DFT results

Formula; Symmetry; System; Method; Remark; Calculated smallest direct gap [eV]
Sn2Cd2Se3Te; Pm, No. 6; lattice parameters set to Zn2Cd2Se3Te values; hybrid DFT (HSE06); doubtful; 0.587